compound; symmetry; system; method; remark; M_tot per cell [μB]; max. atomic spin moment m_s [μB]
tetragonal barium strontium titanium oxide (BaSrTi2O6); I4mm; As incorporated on the O sublattice (5-fold site), dopant: As, 16.7%; LDA+U; doubtful; 0.374; 0.128